Simulation summary

compound, system, theory, remark, binding energy E_b of the zirconium 3d5/2 level with respect to the vacuum level of the surface without adsorbates (calibrated to one measured line) [eV]
hydroxylated (-111) face of monoclinic-phase ZrO2 bearing 4.5 bridging OH groups per square nanometer, "surface Zr atom (bonded to 6 O, and to O of the adsorbate; 1.5 Å below the adsorbate-free surface's top heavy atom; one of 2 alike) beside reacted 2,2,6,6-tetramethyl-3,5-heptanedione (enol) (split into C11H19O2 (on Zr) and H (on O)), at a coverage of 0.56/nm²", HSE06 ΔSCF on r²SCAN+rVV10 geometries, "its lab check passed, but had no case like this; its calibration, in a metal, may not carry over; other products may be lower; less sure for a transition metal in a compound", 186.15
hydroxylated (0001) surface of α-Al2O3 with OH coverages of 5.1 nm⁻² (terminal) and 5.1 nm⁻² (bridging), "Zr atom (in C9H17N2Zr; bonded to 2 N and 5 C, and to O of the surface) of the adsorbed product of the step O-H* + ZrCp(NMe2)3 → O-Zr(C5H5)(NMe2)2* + HNMe2, at a coverage of 0.73/nm²", HSE06 ΔSCF on r²SCAN+rVV10 geometries, "its lab check passed, but had no case like this; its calibration, in a metal, may not carry over; the product may have lower forms; less sure for a transition metal in a compound", 186.85